According to transition-state theory on rev-vdW-DF2//r2SCAN+rVV10, the reaction Mo(CO)6 → Mo(CO)5* + CO* on TiN(100) (clean surface) (cell footprint 1.16 nm², gas pressure set to 10 Pa) (remark: this method missed its lab check on sticking probabilities; a higher saddle may lie on the way; an unconfirmed saddle) has an activation energy for reaction out of the adsorbed state from the Arrhenius equation at 250 °C of 0.52 eV, a base-10 logarithm of the unimolecular rate constant from the adsorbed state in s⁻¹ at 250 °C of 8.7, a base-10 logarithm of the reverse rate coefficient in s⁻¹ at 250 °C of 2.0 and a log10(forward TOF / s⁻¹) at 250 °C, without the back reaction of 3.4.

At the transition-state theory on r2SCAN+rVV10 level, the reaction MoO2(acac)2 → C10H13MoO6* + H* (by C-H scission; MoO2(acac)2 = bis(acetylacetonato)dioxomolybdenum) on bare Cu(111) (1.48 nm² cell, gas at 10 Pa) (remark: this method missed its lab check on sticking probabilities; from a constrained structure, not a true saddle; with estimated vibrations) shows an activation energy for reaction out of the adsorbed state from the Arrhenius equation at 250 °C of 0.78 eV, a log10 of the prefactor of the reaction from the adsorbed state in s⁻¹ at 250 °C of 11.5, a base-10 logarithm of the unimolecular rate constant from the adsorbed state in s⁻¹ at 250 °C of 4.0, a base-10 logarithm of the reverse rate coefficient in s⁻¹ at 250 °C of 4.1 and a log10 of the reaction probability per impingement at T = 250 °C of 0.0.

At the transition-state theory on HSE06-D3(BJ)//r2SCAN+rVV10 level, the reaction N-H* + Hf(NEtMe)4 → N-Hf(NEtMe)3* + HNEtMe (Hf(NEtMe)4 = tetrakis(ethylmethylamido)hafnium) on NH2-covered SiO2(101) in the α-cristobalite phase with an areal density of 4.9 NH2/nm² (cell footprint 1.63 nm², gas pressure set to 10 Pa) (remark: r2SCAN+rVV10 missed its lab check on sticking probabilities; the slab has a lower form; the surface is metastable, as it has a lower form) shows an activation energy for reaction out of the adsorbed state from the Arrhenius equation at 250 °C of 0.35 eV, a base-10 logarithm of the unimolecular rate constant from the adsorbed state in s⁻¹ at 250 °C of 8.8, a base-10 logarithm of the reverse rate coefficient in s⁻¹ at 250 °C of 7.2 and a log10 of the reaction probability per impingement at T = 250 °C of -4.4.

At the transition-state theory on rev-vdW-DF2//r2SCAN+rVV10 level, the reaction Ru(EtCp)2 → C14H17Ru* + H* (by C-H scission; Ru(EtCp)2 = bis(ethylcyclopentadienyl)ruthenium) at a full inhibitor layer of (dimethylamino)dimethyl(3,3,3-trifluoropropyl)silane (bound by SiMe2(C2H4CF3)(NMe2) → SiC7H15NF3* + ½ H2; 1.9 per nm²), less one molecule per cell, on pristine Ru(0001) (cell footprint 1.57 nm², gas pressure set to 10 Pa) (remark: not checked against measurements; an unconfirmed saddle; with estimated vibrations) shows an activation energy for reaction out of the adsorbed state from the Arrhenius equation at 250 °C of 0.57 eV, a base-10 logarithm of the unimolecular rate constant from the adsorbed state in s⁻¹ at 250 °C of 7.6, a base-10 logarithm of the reverse rate coefficient in s⁻¹ at 250 °C of 9.7 and a log10 of the reaction probability per impingement at T = 250 °C of 0.0.

At the transition-state theory on optB88-vdW//r2SCAN+rVV10 level, the reaction [C6H6N]* + Hf(MeCp)2Me2 → Me* + [C6H6N]Hf(MeCp)2Me* (Hf(MeCp)2Me2 = dimethylbis(methylcyclopentadienyl)hafnium) at a full inhibitor layer of aniline (bound by aniline → C6H6N* + ½ H2; 2.7 per nm²) on bare W(110) (1.48 nm² cell, gas at 10 Pa) (remark: not checked against measurements; with estimated vibrations) shows an activation energy for reaction out of the adsorbed state from the Arrhenius equation at 250 °C of 0.91 eV, a base-10 logarithm of the unimolecular rate constant from the adsorbed state in s⁻¹ at 250 °C of 2.6, a base-10 logarithm of the reverse rate coefficient in s⁻¹ at 250 °C of 1.9 and a log10(forward TOF / s⁻¹) at 250 °C, without the back reaction of -2.9.

At the transition-state theory on optB88-vdW//r2SCAN+rVV10 level, the reaction Mo(CO)5* + H2 → Mo(CO)4(H2)* + CO on amorphous HfO2 surface model with OH at 6.7 nm⁻² and a bound Mo(CO)5 species produced from Mo(CO)6 with loss of CO (cell footprint 1.19 nm², gas pressure set to 10 Pa) (remark: not checked against measurements; one patch of a glass that a learned potential made; the ligand could probably leave far faster unaided) shows an activation energy for reaction out of the adsorbed state from the Arrhenius equation at 250 °C of 1.20 eV, a base-10 logarithm of the unimolecular rate constant from the adsorbed state in s⁻¹ at 250 °C of 3.9, a base-10 logarithm of the reverse rate coefficient in s⁻¹ at 250 °C of 12.0 and a log10 of the reaction probability per impingement at T = 250 °C of -9.9.